Calculated properties

(010) CuGaSe3Zn surface (space group Cm) by r²SCAN => E_ad of O using r²SCAN 1.997 eV, OOH adsorption energy (r2SCAN) 3.64 eV, difference in adsorption energy (O minus OOH) at the r2SCAN level -1.65 eV